Simulation summary

With PBEsol ΔSCF on r²SCAN+rVV10 geometries, we obtain for a surface Hf atom (bonded to 6 O, and to F of the adsorbate; 1.2 Å below the adsorbate-free surface's top heavy atom) beside intact adsorbed hexafluorobutadiene on clean monoclinic HfO2(-111) surface (at a coverage of 0.76/nm²) (remark: its lab check passed, but had no case like this; at best metastable, as a reacted form is lower; less sure for a transition metal in a compound) a Hf 4f7/2 BE shift from the substrate signal of 0.30 eV.
Calculations on a Hf atom (bonded to 4 O, and to Ru of the surface) of intact adsorbed Hf(OEt)4 on pristine Ru(0001) (at a coverage of 0.63/nm²) with PBEsol ΔSCF on r²SCAN+rVV10 geometries (remark: not checked against measurements; less sure for a transition metal in a compound) yield a core-level Hf 4f7/2 binding-energy shift (relative to Hf bonded to 4 O in gaseous Hf(OEt)4, after adding the adsorbate-free surface's work function) of -0.84 eV.